First-principles data

[r²SCAN] Ag2Ba3O6 [I4/mmm]: ΔHf = -1.65 eV/atom
[r²SCAN] CaCd(CO3)2 [R32]: ΔHf = -1.94 eV/atom
[r²SCAN+U] NaFeO2 [P41212]: ΔHf = -1.79 eV/atom; vs lab value: NaFeO2 (orthorhombic, Pna21): formation enthalpy -698.3 kJ/mol (298 K)
[r²SCAN+rVV10] hexagonal Rb3Bi [P63/mmc]: ΔHf = -0.48 eV/atom